## hydroxylated monoclinic HfO2(-111), with 2.3 terminal OH and 2.3 bridging OH per nm², surface Hf atom (bonded to 6 O, and to O of the adsorbate; 1.8 Å below the adsorbate-free surface's top heavy atom) beside intact adsorbed tBuOH, coverage 0.76 per nm²
HSE06 ΔSCF on r2SCAN+rVV10 geometries results
remark: its lab check passed, but had no case like this; its calibration, in a metal, may not carry over; less sure for a transition metal in a compound
core-level Hf 4f7/2 binding energy (from the vacuum level of the adsorbate-free surface, calibrated to one measured line): 21.57 eV